Computed values

crystal  space group  case  functional  mean distance to the nearest neighbour [Å]  mean distance from the Ag site to its 3 nearest neighbours [Å]
Cd<sub>2</sub>Ag<sub>2</sub>Ba<sub>3</sub>As<sub>4</sub>  P-3m1  same cell size and shape as Ba<sub>3</sub>Au<sub>2</sub>Cd<sub>2</sub>As<sub>4</sub>  DFT (PBEsol)  2.848  2.606